First-principles data

With DFT (LDA), we obtain for a neutral Ir monovacancy in Ir₂O₈RuW [Cmmm] (pure-element reservoirs, 24-atom supercell) (remark: doubtful: it includes the strain energy of another functional's geometry) a ΔEf of 1.4 eV.
Calculations on a neutral Ta monovacancy in a sheet of tantalum diselenide (Ta-rich limit, 36-atom supercell) with MACE-MPA-0 (machine-learned potential) yield a ΔEf of 3.6 eV.
Calculations on a neutral O interstitial in Ga5ScN6 [R3] (24-atom cell, from the pure elements) with DFT (PBE) (remark: doubtful: it includes the strain energy of another functional's geometry) yield a ΔEf of 1.1 eV.
With r2SCAN+D3(BJ), we obtain for a neutral Sn vacancy in a sheet of ZrSnTe4 (36-atom cell, from the pure elements) (remark: doubtful: it includes the strain energy of another functional's geometry) a ΔEf of 1.8 eV.
Calculations on a neutral Te-on-Bi antisite defect in BiSbSe₂Te [R3m] (pure-element reservoirs, 35-atom supercell) with PBE+D3(BJ) yield a ΔEf of 1.5 eV.
With PET-OMat-S (machine-learned potential), we obtain for a neutral Se monovacancy (site 5 of 7) in Se₇TeW₄ [P3m1] (pure-element reservoirs, 36-atom supercell) (remark: doubtful: it includes the strain energy of another functional's geometry) a ΔEf of 2.8 eV.
Calculations on a neutral Cu-on-Ag antisite defect in AgCu₃Ta₂ [P3m1] (pure-element reservoirs, 24-atom supercell) with MACE-MPA-0 (machine-learned potential) yield a ΔEf of -0.1 eV.
Calculations on a neutral H interstitial in 2H-GaCuO2 [P63/mmc] (32-atom cell, from the pure elements) with SevenNet-l3i5 (machine-learned potential) yield a ΔEf of 0.7 eV.
Calculations on a neutral Ga-on-P antisite (site 3 of 4) in Ga3Al2P4As [Cm] (30-atom cell, from the pure elements) with DFT (PBEsol) yield a ΔEf of 3.3 eV.
With DFT (PBE), we obtain for a neutral Ni monovacancy in Ni₂SiZn₃ [Fd3̄m] (pure-element reservoirs, 24-atom supercell) a ΔEf of 1.4 eV.
With PET-OMat-S (machine-learned potential), we obtain for a neutral Nb monovacancy (10-fold site) in CoMnNb₂Sb₂ [R3m] (pure-element reservoirs, 24-atom supercell) a ΔEf of 1.8 eV.
Calculations on a neutral Cr monovacancy in rhombohedral chromium(III) chloride (Cr-rich limit, 32-atom supercell) with r2SCAN+rVV10 (remark: doubtful: it includes the strain energy of another functional's geometry) yield a ΔEf of 7.7 eV.
Calculations on a neutral P monovacancy in Au₃PS₃ [R3c] (pure-element reservoirs, 28-atom supercell) with DFT (PBE) (remark: doubtful: it includes the strain energy of another functional's geometry) yield a ΔEf of 2.4 eV.
With DFT (PBE), we obtain for a neutral W monovacancy (6-fold site) in CuGaO₈W₂ [P2] (pure-element reservoirs, 24-atom supercell) (remark: doubtful) a ΔEf of 11.5 eV.
Calculations on a neutral In vacancy (site 1 of 3) in In6AsSb5 [P-4m2] (24-atom cell, from the pure elements) with DFT (PBE) yield a ΔEf of 2.7 eV.
With DFT (PBE), we obtain for a neutral Al-on-Ga antisite defect (site 3 of 3) in AlGa₃P₄ [P3m1] (pure-element reservoirs, 32-atom supercell) a ΔEf of -0.5 eV.